Calculated properties

With r2SCAN+rVV10, we obtain for the reaction Si-O + H2O → Si-OH + H-O of one molecule with one Si-O bond in organosilicate glass (SiCOH) with one methyl group to three Si (modelled as Si30C10O55H30) (at one 1.62 Å bond picked as typical, with the attacked Si bonded to 4 O, and the leaving O to 2 Si at an angle of 132° to the bond, in the product) (remark: the glass is a bond-switching model) a distance from the attacked Si to the leaving O of 3.42 Å, a distance from the attacked Si to the molecule's O of 1.60 Å, a distance from the molecule's O to the transferred H of 3.23 Å and a distance from the leaving O to the transferred H of 0.97 Å. With r2SCAN+rVV10, we obtain for the reaction Si-O + H2O → Si-OH + H-O of one molecule with one Si-O bond in amorphous Si4O5N2 (at one 1.62 Å bond picked as typical, with the attacked Si bonded to 3 O and 1 N, and the leaving O to 2 Si at an angle of 124° to the bond, with the molecule beside it, before it reacts) (remark: a learned potential made the glass) a distance from the attacked Si to the leaving O of 1.62 Å, a distance from the attacked Si to the molecule's O of 3.32 Å, a distance from the molecule's O to the transferred H of 0.97 Å and a distance from the leaving O to the transferred H of 3.43 Å. Calculations on the reaction Si-O + H2O → Si-OH + H-O of one molecule with one Si-O bond in amorphous phase of Al$_{2}$SiO$_{5}$ (at one 1.6 Å bond picked as typical, with the attacked Si bonded to 4 O, and the leaving O to 2 Si at an angle of 137° to the bond, at the transition state) with r2SCAN+rVV10 (remark: a learned potential made the glass; other bonds change too; the attacked bond doesn't fully break; a higher saddle may lie on the way) yield a distance from the attacked Si to the leaving O of 1.75 Å, a distance from the attacked Si to the molecule's O of 2.20 Å, a distance from the molecule's O to the transferred H of 2.10 Å and a distance from the leaving O to the transferred H of 0.98 Å. With r2SCAN+rVV10, we obtain for the reaction Si-O + NH3 → Si-NH2 + H-O of one molecule with one Si-O bond in a-SiO$_{2}$ with OH:Si = 1:6 (Si$_{36}$O$_{75}$H$_{6}$ cell) (at one 1.61 Å bond picked as typical, with the attacked Si bonded to 4 O, and the leaving O to 2 Si at an angle of 134° to the bond, in the product) (remark: the glass is a bond-switching model) a distance from the attacked Si to the leaving O of 3.76 Å, a distance from the attacked Si to the molecule's N of 1.67 Å, a distance from the molecule's N to the transferred H of 3.09 Å and a distance from the leaving O to the transferred H of 0.97 Å.